Computed values

We ran r2SCAN + spin-orbit coupling on TaAg3Se2S2 in Cmm2 and found that its spin splitting of the valence band is 5 meV, its valence-band spin-splitting constant is 0.17 eV Å and its SOC-induced conduction-band spin splitting is 0.00 meV.
When TlNaCs2As2 in Ibam is calculated with r2SCAN + spin-orbit coupling, the spin splitting of the valence band is 0.00 meV, the valence-band spin-splitting constant is 0.00 eV Å, the SOC-induced conduction-band spin splitting is 0.00 meV and the SOC-induced spin-splitting parameter α (conduction band) is 0.00 eV Å.
When C22H28I2N4Ni in P-1 is calculated with r2SCAN + spin-orbit coupling, the spin splitting of the valence band is 0.00 meV, the valence-band spin-splitting constant is 0.00 eV Å, the SOC-induced conduction-band spin splitting is 0.00 meV and the SOC-induced spin-splitting parameter α (conduction band) is 0.00 eV Å.
When K2CaCl6 in C2/m is calculated with r2SCAN + spin-orbit coupling, the spin splitting of the valence band is 0.00 meV, the valence-band spin-splitting constant is 0.00 eV Å, the SOC-induced conduction-band spin splitting is 0.00 meV and the SOC-induced spin-splitting parameter α (conduction band) is 0.00 eV Å.
When SnNaCsF6 in Pbcn is calculated with r2SCAN + spin-orbit coupling, the spin splitting of the valence band is 0.00 meV, the valence-band spin-splitting constant is 0.00 eV Å, the SOC-induced conduction-band spin splitting is 0.00 meV and the SOC-induced spin-splitting parameter α (conduction band) is 0.00 eV Å.
We ran r2SCAN + spin-orbit coupling on Cs2Cr2UO15N2 in P-1 and found that its spin splitting of the valence band is 0.00 meV, its valence-band spin-splitting constant is 0.00 eV Å, its SOC-induced conduction-band spin splitting is 0.00 meV and its SOC-induced spin-splitting parameter α (conduction band) is 0.00 eV Å.
When Sn3Sb4 in P-43m is calculated with r2SCAN + spin-orbit coupling, the spin splitting of the valence band is 34 meV and the SOC-induced conduction-band spin splitting is 6 meV.
When TlK2AsBr6 in R3 is calculated with r2SCAN + spin-orbit coupling, the spin splitting of the valence band is 0.00 meV, the valence-band spin-splitting constant is 0.13 eV Å, the conduction-band split-off energy is 0.49 eV, the SOC-induced conduction-band spin splitting is 30 meV and the SOC-induced spin-splitting parameter α (conduction band) is 0.53 eV Å.
We ran r2SCAN + spin-orbit coupling on CdCsAsO4 in R-3 and found that its spin splitting of the valence band is 0.00 meV, its valence-band spin-splitting constant is 0.00 eV Å, its SOC-induced conduction-band spin splitting is 0.00 meV and its SOC-induced spin-splitting parameter α (conduction band) is 0.00 eV Å.
We ran r2SCAN + spin-orbit coupling on Cs2GeP2 in Ibam and found that its spin splitting of the valence band is 0.00 meV, its valence-band spin-splitting constant is 0.00 eV Å, its SOC-induced conduction-band spin splitting is 0.00 meV and its SOC-induced spin-splitting parameter α (conduction band) is 0.00 eV Å.
When Ba2Tl2O5 in Pnma is calculated with r2SCAN + spin-orbit coupling, the spin splitting of the valence band is 0.00 meV, the valence-band spin-splitting constant is 0.00 eV Å, the SOC-induced conduction-band spin splitting is 0.00 meV and the SOC-induced spin-splitting parameter α (conduction band) is 0.00 eV Å.
When HfIn2MgO6 in R3 is calculated with r2SCAN + spin-orbit coupling, the spin splitting of the valence band is 13 meV and the SOC-induced conduction-band spin splitting is 0.00 meV.